{"formula": "ZrTe₂", "case": "sheet", "xc": "HSE06 hybrid DFT", "remark": "doubtful: this k-mesh is coarse for a metal", "work function Φ [eV]": 4.83}
{"formula": "ZrSnSe4", "case": "sheet, -0.5% uniaxial strain along a shortest lattice vector", "xc": "WC", "work function Φ [eV]": 5.94}
{"formula": "CuSe", "case": "sheet", "xc": "DFT-LDA", "work function Φ [eV]": 5.85}
{"formula": "HfSnTe₂Se₂", "case": "sheet", "xc": "GGA-PBE", "remark": "doubtful", "work function Φ [eV]": 5.43}
{"formula": "ZrSnS₂Se₂", "case": "sheet, -1% uniaxial strain along a shortest lattice vector", "xc": "GGA-PBEsol", "remark": "doubtful", "work function Φ [eV]": 5.94}
{"formula": "HfSe₂", "case": "sheet, on the lattice of TiSe2", "xc": "rVV10", "remark": "doubtful", "work function Φ [eV]": 5.10}
{"formula": "HfZrSn₂Se₈", "case": "sheet, +1.2% uniaxial strain in its plane, at right angles to a shortest lattice vector", "xc": "vdW-DF2", "work function Φ [eV]": 6.11}
{"formula": "VWMoS₆", "case": "sheet", "xc": "optB86b-vdW", "work function Φ [eV]": 5.92}
{"formula": "MnBiInTe₄", "case": "sheet", "xc": "GGA-PBE", "remark": "doubtful", "work function Φ [eV]": 4.94}
{"formula": "SnTe2", "case": "sheet", "xc": "PBEsol+D3", "work function Φ [eV]": 5.01}
{"formula": "ZnAl2Se4", "case": "sheet", "xc": "GGA-PBEsol", "remark": "doubtful", "work function Φ [eV]": 3.33}
{"formula": "TaMoS₂Se₂", "case": "sheet", "xc": "GGA-PBE", "work function Φ [eV]": 5.06}
{"formula": "TiSnSe₄", "case": "sheet, +1.6% biaxial strain in its plane", "xc": "GGA-PBE", "work function Φ [eV]": 5.90}
{"formula": "CuGaAsCl", "case": "sheet", "xc": "RPBE", "remark": "doubtful", "work function Φ [eV]": 4.49}
{"formula": "NbOS", "case": "sheet", "xc": "revPBE", "remark": "doubtful", "work function Φ [eV]": 5.91}
{"formula": "HfVS₄", "case": "sheet, +1.6% uniaxial strain in its plane, at right angles to a shortest lattice vector, other dimensions held", "xc": "DFT-LDA", "work function Φ [eV]": 5.97}
{"formula": "NiO", "case": "sheet", "xc": "GGA-PBE", "work function Φ [eV]": 4.59}
{"formula": "MoReSe₄", "case": "sheet", "xc": "GGA-PBEsol", "work function Φ [eV]": 4.36}
{"formula": "CdO", "case": "sheet, +1.2% biaxial strain in its plane", "xc": "GGA-PBE", "work function Φ [eV]": 4.53}
{"formula": "VNBr", "case": "sheet, on the lattice of NbNBr", "xc": "GGA-PBEsol", "remark": "doubtful", "work function Φ [eV]": 5.16}
{"formula": "Zr₃TiSe₄Te₄", "case": "sheet", "xc": "r2SCAN meta-GGA", "remark": "doubtful", "work function Φ [eV]": 4.96}
{"formula": "CuNi₂I₆", "case": "sheet", "xc": "GGA-PBE", "work function Φ [eV]": 5.39}
{"formula": "MoSnS2Te2", "case": "sheet, on the lattice of MoReS2Te2", "xc": "GGA-PBE", "remark": "doubtful", "work function Φ [eV]": 4.57}
{"formula": "Sn₃Se₅Te", "case": "sheet, on the lattice of Mo3Se5Te", "xc": "r2SCAN meta-GGA", "remark": "doubtful", "work function Φ [eV]": 5.55}